DFT results

rhombohedral PbMnF6 in R-3m by r2SCAN+rVV10 → CBM effective mass 0.87 m_e
orthorhombic CsZnI3 in Cmc21 by DFT-r2SCAN → CBM effective mass 0.38 m_e
SnSi5 in I-4m2 by WC (remark: doubtful: the gap is so narrow that the bands may be inverted) → CBM effective mass 0.28 m_e
trigonal SnPtS4 in P3m1, superlattice with a 1 + 1 repeat by DFT (LDA) → CBM effective mass 0.52 m_e
trigonal Sr2SH2 in P-3m1 by rSCAN → CBM effective mass 0.60 m_e
tetragonal Ba2AgSbO6 in I4/m by r2SCAN+rVV10 → CBM effective mass 2.51 m_e
monoclinic Mg4Pb2Se5S in C2/m by DFT-PBEsol (remark: doubtful) → CBM effective mass 0.29 m_e
monoclinic Ag3ScIn2Te6 in C2 by DFT-r2SCAN → CBM effective mass 0.29 m_e
tetragonal LiK3S2 in P-4m2 by GAM → CBM effective mass 0.37 m_e
Sr6Sb2AsBr3 in C2/m by mTASK (remark: doubtful) → CBM effective mass 0.46 m_e
Sr2Ca2P2S in I4/mmm by DFT-r2SCAN → CBM effective mass 0.37 m_e
triclinic Na3LiH4Se4 in P1 by optB88-vdW → CBM effective mass 0.37 m_e
monoclinic K2CaSnS4 in P2/m by DFT-r2SCAN → CBM effective mass 0.28 m_e
ZrPt2S2Se4 in Cm by BEEF-vdW → CBM effective mass 0.54 m_e
trigonal MgCd2SSe2 in P3m1 by DFT-PBEsol (remark: doubtful: the gap is so narrow that the bands may be inverted) → CBM effective mass 0.19 m_e
orthorhombic BeGePAs in I212121 by DFT-r2SCAN → CBM effective mass 0.33 m_e